Calculated properties

| formula | system | functional | remark | surface work function prior to functionalisation [eV] |
|---|---|---|---|---|
| theta-TaN(0001) terminated by Ta | ordered monolayer of the carboxylic acid C7H6O2 (R-COOH → RCOO* + ½ H2, R = phenyl), Γ = 3.84 molecules nm⁻², 2/cell | rev-vdW-DF2 | not checked against measurements | 5.26 |
| clean Ni(111) | ordered monolayer of the phosphonic acid C12H11O3P (R-PO(OH)2 → RPO3H* + ½ H2, R = biphenyl-4-yl), Γ = 3.85 molecules nm⁻², 2/cell | optB88-vdW on rev-vdW-DF2 geometries | not checked against measurements; noisy by about 0.05 eV | 5.39 |
| clean Cu(110) | ordered monolayer of the thiol C12H26S (R-SH → RS* + ½ H2, R = dodecyl), Γ = 5.58 molecules nm⁻², 1/cell | BEEF-vdW on rev-vdW-DF2 geometries | not checked against measurements | 4.65 |
| clean Ti(0001) | ordered monolayer of the amine C12H27N (R-NH2 → RNH2*, R = dodecyl), Γ = 3.85 molecules nm⁻², 2/cell | BEEF-vdW on rev-vdW-DF2 geometries | not checked against measurements; r2SCAN+rVV10's magnetism here may be an artefact | 4.53 |
| clean Ir(111) | ordered monolayer of the carboxylic acid C9H18O2 (R-COOH → RCOO* + ½ H2, R = octyl), Γ = 4.49 molecules nm⁻², 2/cell | rev-vdW-DF2 | not checked against measurements | 5.79 |
| bare Mo(110) | ordered monolayer of the carboxylic acid C8H8O2 (R-COOH → RCOO* + ½ H2, R = benzyl), 4.09 molecules per nm², 2 per cell | optB88-vdW on rev-vdW-DF2 geometries | not checked against measurements; noisy by about 0.05 eV | 4.85 |
| clean Ag(111) | ordered monolayer of the carboxylic acid C13H10O2 (R-COOH → RCOO* + ½ H2, R = biphenyl-4-yl), Γ = 3.97 molecules nm⁻², 2/cell | optB88-vdW on rev-vdW-DF2 geometries | not checked against measurements; noisy by about 0.05 eV | 4.80 |
| clean RuO₂(110) surface | ordered monolayer of the amine C12H27N (R-NH2 → RNH2*, R = dodecyl), Γ = 3.4 molecules nm⁻², 2/cell | BEEF-vdW on rev-vdW-DF2 geometries | not checked against measurements; r2SCAN+rVV10's magnetism here may be an artefact | 5.78 |